First-principles data

Calculations on Bi₄GeSe₇ (space group P-3m1) with r2SCAN+rVV10 yield a mean Bader charge (Bi) of 1.09 e, a mean Bader charge (Ge) of 0.75 e and a mean Bader charge (Se) of -0.73 e. With r2SCAN+U+rVV10, we obtain for RbSrFeBr₅ (space group C2/c) a mean Bader charge (Rb) of 0.87 e, a mean Bader charge (Sr) of 1.59 e, a mean Bader charge (Fe) of 1.22 e and a mean Bader charge (Br) of -0.74 e. With r2SCAN+rVV10, we obtain for RbNa2Np3S8 (space group Cm) a hole mass (at 16° from a) of 3.1 m_e, a hole mass (along b) of 9.8 m_e and a hole mass (at 16° from the normal to the ab plane) of 15 m_e. With r2SCAN+U, we obtain for TaVO₄ (space group C2/m) an elastic constant (C44) of 44.2 GPa, an elastic constant (C55) of 47.8 GPa, an elastic constant (C66) of 53.4 GPa, an elastic constant (C15) of -3.2 GPa, an elastic constant (C25) of -3.1 GPa and an elastic constant (C35) of 7.7 GPa. With DFT-r2SCAN, we obtain for Ti₄CoNi (space group P4/mmm) an electrons per atom (filled shells, Ti 3d) of 3.0, a band centre from the Fermi level (filled shells, Ti 3d) of -1.53 eV, an electrons per atom (filled shells, Co 3d) of 7.8, a band centre from the Fermi level (filled shells, Co 3d) of -2.38 eV, an electrons per atom (filled shells, Ni 3d) of 8.8 and a band centre from the Fermi level (filled shells, Ni 3d) of -2.50 eV. With r2SCAN+U shifted to the HSE06 gap, we obtain for AgMn(PO4)2 (space group C2/m) a refractive index at 589 nm (at 40° from a) of 2.28, a refractive index at 589 nm (along b) of 2.32 and a refractive index at 589 nm (at 43° from c) of 2.87. With r2SCAN+rVV10, we obtain for Hg3(SeO4)(TeO3)2 (space group P21) an elastic constant (C46) of 0.4 GPa. With r2SCAN+U, we obtain for CeZr₂F₁₁ (space group Ibam) an electron density of states mass of 26 m_e, an effective density of conduction states at 300 K of 3.3e+21 per cm³, a distance to the next conduction band of its spin of 0.00 eV, a distance to the conduction bottom of the other spin of 0.50 eV, a hole density of states mass of 25 m_e and an effective density of valence states at 300 K of 3.2e+21 per cm³.